DFT results

r²SCAN+rVV10 predicts that wurtzite GaN with Be on 25% of the cation sites and Ge on 25% of the cation sites (stress-free, one quasi-random Ga24Be12Ge12N48 cell, uniform polarization reversal through the layered hexagonal structure) (remark: not checked against measurements) has a ΔEsw (switching barrier) of 463.9 meV per formula unit, an energy difference between the reversed and initial states at fixed dopant positions of 6.9 meV per formula unit and a spontaneous polarization Ps (half the switched charge along c) of 143.0 μC/cm2.
LAK on r²SCAN geometries gives a Ga atom (neighbours O at 1.86, 1.88 and 1.89 Å; H at 1.62 Å; nearest metal Zn at 2.93 Å; 1.62 Å from the defect) at an O vacancy holding two H (charge 0; as two H on metals; the missing O was bonded to 1 Ga and 3 Zn; nearest metals Ga at 1.8 Å, Zn at 2.1 Å, Zn at 2.2 Å, Zn at 3.1 Å and Zn at 3.2 Å) in amorphous Ga-Zn oxide (Ga:Zn = 1:2) (remark: such values missed their lab check; a learned potential made the glass; includes a lasting rearrangement of the glass) a C_Q(⁷¹Ga) of 11.6 MHz and an asymmetry ηQ of the quadrupole coupling tensor of 0.48.
r²SCAN ΔSCF on r²SCAN+rVV10 geometries gives a Cl atom (bonded to Al, and to Al of the surface; one of 2 alike) of intact adsorbed AlMeCl2 on bare α-Al2O3(0001) (coverage 0.73 per nm²) (remark: its lab check passed, but had no case like this) an EB(Cl 2p3/2) (adsorbate-free surface E_vac = 0, calibrated to one experimental line) of 204.93 eV.
DFT-r2SCAN predicts that one O atom captured by the Ta monovacancy in TaB₂ [P6/mmm] (O next to 2 B) (remark: the real crystal is probably full of vacancies, unlike this ideal one) has a minimum O-B distance of 1.44 Å, a d(O–nearest occupied ideal B site) of 1.36 Å and an O displacement from the center of the nearest Ta vacancy of 1.4 Å.
HSE06 (partly with r²SCAN force constants) + T-matrix and Boltzmann transport predicts that boron substituting for indium (BIn) in InN (charge +1, 1 unpaired electron, B relaxed off the site, no free-carrier scattering, 1e20 defects/cm³, averaged over directions) (remark: the same calculation in r2SCAN missed its lab check on dopants that give free carriers; the defect's scattering is probably a little low; leaves out scattering by the defect's spin or reorientation; from a small supercell, whose images affect the defect strongly) has a thermal conductivity (lattice part, 200 K) of 68.9 W/m·K, a thermal conductivity (lattice part, 400 K) of 40.2 W/m·K and a thermal conductivity (lattice part, 600 K) of 29.4 W/m·K.
r²SCAN+rVV10 predicts that the etch step (*Ge)2(*GeH)GeBr + HBr(g) → (*Ge)(*GeH)GeBr2 + *GeH (HBr breaking the Ge-Ge back bond) on H/Ge(100)-(2×1) with H-Ge-Ge-H dimers (1.28 nm² cell) has a d(Ge–Br) of the new bond in the product of 2.36 Å and a d(Ge–H) of the new bond in the product of 1.54 Å.
HSE06 on r²SCAN geometries predicts that an extra Sn atom in amorphous TiO2 (charge +4, mean over cells) (remark: not checked against measurements; a learned potential made the glass; a lower path may be missing) has a barrier for 10 Å migration out of its deepest site of 3.03 eV.
PBE0-D3(BJ)/SMD//B3LYP-D4 predicts that Si–H oxidation in SiH₂(SiH₃)–H (Si cluster model) by CH3CO3H(aq) (3 further explicit waters, etchant at 1 mol/L, one-step oxidation) (remark: this method missed its lab check; the change with temperature is unreliable) has a common logarithm of the transition-state theory (TST) rate per bond per second in 1 molar etchant at 80 °C of -6.8.
HSE06 on r²SCAN geometries predicts that a Ga atom (bonded to 5 O; 3.62 Å from the defect) at interstitial H (charge -1; as H on metal; nearest metals Ga at 1.6 Å, In at 2.5 Å, In at 2.8 Å, In at 3.0 Å and Ga at 3.2 Å) in amorphous oxide of In and Ga in the atomic ratio 2:1 (remark: such values missed their lab check; a learned potential made the glass; usually not the lowest form at this charge; the sign means little, as η is near 1) has a C_Q(⁷¹Ga) of -15.1 MHz.
PBEsol on r²SCAN+rVV10 geometries predicts that an anatase TiO₂ supercell of 16 formula units with 2 Y and 1 Mo substituting for Ti (lowest arrangement found, stress-free, space group P1, the ideal anatase cell's axes a ≤ b) (remark: not checked against measurements) has a mean Born dynamical charge of titanium in the a direction of 6.24 e, an average Born effective charge of Ti along the b axis of 6.14 e, a Born effective charge along c averaged over all Ti ions of 5.30 e, a mean Born dynamical charge of molybdenum in the a direction of 7.57 e, an average Born effective charge of Mo along the b axis of 6.73 e and a Born effective charge along c averaged over all Mo ions of 7.17 e.
optB88-vdW//rev-vdW-DF2 gives the dissociation of adsorbed CH₃Cl into adsorbed CH₃ and Cl on the Hf/N-terminated HfN(100) surface (remark: not checked against measurements) a ΔEr (each adsorbed species calculated separately) of -2.95 eV.
r²SCAN+rVV10 gives the band of the torsion of CH3 bonded to N (mixed with the skeletal bend at Ga bonded to four N; motion of the slab's own bonds; one mode per cell) at the reacting site after the step SiMe3(NMe2) → SiMe3* + NMe2* on bare GaN(10-10) (1.0 nm² cell) (remark: the product may have lower forms; less sure, as it couples to atoms that were held) a ν̃_harm of 312 cm⁻¹ and a harmonic vibrational frequency upon H-to-D isotopic substitution of 271 cm⁻¹.
DFT-r2SCAN gives an In atom (bonded to 5 O at 2.05 to 2.36 Å) in amorphous oxide with a metal composition of In:Ga:Zn = 2:3:1 (defect-free, quenched sample 4) (remark: such values missed their lab check, which had only other elements; a learned potential made the glass) a ¹¹⁵In nuclear quadrupole coupling constant (C_Q) of 250 MHz and an asymmetry ηQ of the quadrupole coupling tensor of 0.69.
DFT-r2SCAN gives tetragonal ZrO₂:Sr,W (P42/nmc, 6.25% Sr and 6.25% W relative to all cations) (stress-free, one quasi-random Zr28Sr2W2O64 cell) (remark: not checked against measurements; the tetragonal cell is distorted, and is tetragonal only on average) an ε∞ (mean) of 5.01.
rev-vdW-DF2//r²SCAN+rVV10 gives the ligand transfer F* + AlCl(CH3)2 → Cl* + AlF(CH3)2, which hands Cl to a top La atom (originally bonded to 9 F; already with 2 Cl in place of as many F) on LaF3(0001) (1.33 nm² cell) (remark: r2SCAN+rVV10 missed its lab check on barriers; a higher saddle may lie on the way; a lower path may exist; a more strongly bound state lies off this path; the saddle may be that of another motion) an overall activation energy with desorption included, taken as the largest climb from any state to a later one of 1.66 eV.
r²SCAN+rVV10 gives one H2O molecule in Si₂₇C₁₈O₄₅H₅₄ supercell representing low-k OSG (SiCOH) with 2 terminal methyls per 3 Si (at one cell's bottleneck, in a ring of 12 Si and 12 O atoms, centred 2.22 Å from the nearest atom of the undisturbed glass, closest contact H to H 1.95 Å) (remark: the glass is a bond-switching model; a lower path may be missing) a jump distance of 1.9 Å, a largest shift in position of a glass atom from before to after the hop of 1.3 Å, a ΔE‡ for that one hop from the shallower to the deeper site (coarser settings) of 0.04 eV and a single-hop migration barrier from the deeper site (coarser settings) of 0.25 eV.